| Crystal | Symmetry | Case | Functional | Computed smallest direct gap [eV] |
|---|---|---|---|---|
| WMoO6 | R3m | -1.5% biaxial strain in the (0001) plane | r2SCAN0 | 4.319 |
| GaAl4PAs4 | R3m | on the lattice of InAl4PAs4 | HLE17 | 1.446 |